{"formula": "gaseous (SiCl3)2O⁺", "case": "doublet, cation of: hexachlorodisiloxane", "xc": "ωB97X-D3(BJ)", "lowest Cl Hirshfeld atomic charge [e]": 0.01, "most positive Hirshfeld charge on a single Cl atom [e]": 0.16, "Hirshfeld net atomic charge on each silicon [e]": 0.47, "Hirshfeld charge on O [e]": -0.33, "min. Hirshfeld spin on one Cl atom": 0.00, "maximum Hirshfeld atomic spin population for Cl": 0.47}